Calculated properties

Formula  Space group  Functional  G-modulus [GPa]  Elastic modulus (E) [GPa]
IrMgO6Sr2  #87  r²SCAN  55  147
B4CeCo4  #137  r²SCAN  106  276
GeLaRh  #62  r²SCAN  49.5  128
Ag2GdMg  #225  r2SCAN+rVV10  14  38
F6HfNi  #148  r2SCAN+U  27  51
Co3Ni2Be5  P4/mmm  r²SCAN  128.9  320
guyanaite (CrHO2)  #31  r2SCAN+U  115.4  286
CaPtAl  Pnma  r²SCAN  33  89
AuCsGe4Rb2  #59  r2SCAN+rVV10  11.3  28.8
BaSm2Te4  #62  r2SCAN+rVV10  20  52
GaHfNi  #189  r²SCAN  93  234
Pa3Re3Th4  #186  r²SCAN  31  84
HgLiNaO2  #129  r²SCAN  19  51
B2Mo2Ru  #127  r²SCAN  160  412
IrNbSi  #216  r2SCAN+rVV10  93  245
Rb2Nb2O5S  P4mm  r2SCAN+rVV10  32  82